First-principles data

r2SCAN with HSE06 band edges run on CaGa2S4 [Fddd], point defect Mg_Ga, site 32h at 0.09 0.3 0.25 (remark: further charges may be stable) finished: number of unpaired electrons (q = 0) = 1, number of unpaired electrons (q = -1) = 0.00
r2SCAN+rVV10 with HSE06 band edges run on ZnAl2Te4 [I-4], point defect N_Te (remark: further charges may be stable) finished: number of unpaired electrons (q = 0) = 1, number of unpaired electrons (q = -1) = 0.00
r2SCAN+rVV10 with HSE06 band edges run on Ba2TiS4 [Pnma], point defect P_S, site 4c at 0.19 0.25 0.4 finished: number of unpaired electrons (q = +3) = 0.00, number of unpaired electrons (q = +2) = 1, number of unpaired electrons (q = +1) = 0.00, number of unpaired electrons (q = -1) = 0.00
r2SCAN+rVV10 with HSE06 band edges run on Ag2GeTeS2 [Imm2], point defect F_Te finished: number of unpaired electrons (q = +1) = 0.00, number of unpaired electrons (q = 0) = 1, number of unpaired electrons (q = -1) = 0.00
r2SCAN with HSE06 band edges run on Cu3VSe4 [P-43m], N on Se's site (remark: further charges may be stable) finished: number of unpaired electrons (q = +1) = 2, number of unpaired electrons (q = -1) = 0.00
r2SCAN+rVV10 with HSE06 band edges run on C2H6O2 [P212121], H vacancy, site 4a at 0.12 0.12 0.32 finished: number of unpaired electrons (q = +1) = 0.00, number of unpaired electrons (q = 0) = 1, number of unpaired electrons (q = -1) = 0.00
r2SCAN+rVV10 with HSE06 band edges run on Ag3TaS4 [P-43m], point defect F_S finished: number of unpaired electrons (q = +1) = 0.00, number of unpaired electrons (q = 0) = 1, number of unpaired electrons (q = -1) = 0.00
r2SCAN with HSE06 band edges run on wurtzite AlN, point defect Co_i (remark: further charges may be stable) finished: number of unpaired electrons (q = +3) = 0.00, number of unpaired electrons (q = +1) = 2, number of unpaired electrons (q = 0) = 1, number of unpaired electrons (q = -1) = 0.00
r2SCAN with HSE06 band edges run on Al4CO4 [Cmc21], point defect Si_Al, site 8b at 0.23 0.34 0.79 finished: number of unpaired electrons (q = +1) = 0.00, number of unpaired electrons (q = 0) = 1, number of unpaired electrons (q = -1) = 0.00
r2SCAN with HSE06 band edges run on Na4GeO4 [P-1], F on O's site, site 2i at 0.2 0.97 0.62 finished: number of unpaired electrons (q = +1) = 0.00, number of unpaired electrons (q = 0) = 1, number of unpaired electrons (q = -1) = 0.00
r2SCAN with HSE06 band edges run on CuAlCl4 [P-42c], point defect S_Cl (remark: further charges may be stable) finished: number of unpaired electrons (q = 0) = 1, number of unpaired electrons (q = -1) = 0.00
r2SCAN with HSE06 band edges run on ZrO2 [Pca21], point defect N_O, site 4a at 0.13 0.43 0.36 (remark: further charges may be stable) finished: number of unpaired electrons (q = +3) = 0.00, number of unpaired electrons (q = +2) = 1, number of unpaired electrons (q = 0) = 1, number of unpaired electrons (q = -1) = 0.00